DFT results

* amorphous InGaZnO4 (cooled at 270 K/ps), In atom (bonded to 5 O at 2.07 to 2.23 Å), defect-free, quenched sample 4: r2SCAN with semicore states (remark: such values missed their lab check, which had only other elements; a learned potential made the glass; the sign means little, as η is near 1) quadrupole coupling C_Q of ¹¹⁵In -133 MHz
* amorphous In-Ga-Zn-O (In:Ga:Zn = 3:1:2), In atom (bonded to 5 O; 3.99 Å from the defect) at an O vacancy holding one H (charge +1; as H on metal; the missing O was bonded to 1 In, 1 Ga and 2 Zn; nearest metals Zn at 2.0 Å, Zn at 2.0 Å, In at 2.5 Å, Ga at 2.9 Å and Ga at 3.2 Å): LAK on r2SCAN geometries (remark: such values missed their lab check, which had only other elements; a learned potential made the glass) quadrupole coupling C_Q of ¹¹⁵In 179 MHz
* non-crystalline In-Ga oxide of metal composition In:Ga = 1:1, In atom (bonded to 6 O; to 5 O without the defect; 3.72 Å from the defect) at an O vacancy (charge +2; the missing O was bonded to 2 In and 1 Ga; nearest metals Ga at 2.5 Å, In at 2.5 Å, In at 2.6 Å, Ga at 2.7 Å and In at 3.4 Å): LAK on r2SCAN geometries (remark: such values missed their lab check, which had only other elements; a learned potential made the glass) quadrupole coupling C_Q of ¹¹⁵In -215 MHz
* amorphous In-Ga-Zn-O (In:Ga:Zn = 2:1:1), In atom (neighbours O at 2.08, 2.15, 2.21, 2.21, 2.23 and 2.37 Å; nearest metal In at 3.04 Å; 2.6 Å from the defect) at interstitial H (charge +1; as a hydroxyl; nearest metals Ga at 2.5 Å, In at 2.6 Å, In at 2.6 Å, Zn at 2.8 Å and In at 2.9 Å): LAK on r2SCAN geometries (remark: such values missed their lab check, which had only other elements; a learned potential made the glass) quadrupole coupling C_Q of ¹¹⁵In -207 MHz, field-gradient asymmetry η 0.53